{"compound": "bare Ti(0001)", "system": "surface Ti atom (bonded to H and 9 Ti; 0.1 Å below the adsorbate-free surface's top heavy atom) beside reacted iPrOH (split into C3H7O (on Ti) and H (on Ti)), coverage 0.84 per nm²", "method": "r²SCAN+rVV10", "remark": "other products may be lower", "bond length Ti-H [Å]": 1.84, "shortest bond length Ti-Ti [Å]": 2.75, "longest bond length Ti-Ti [Å]": 2.93}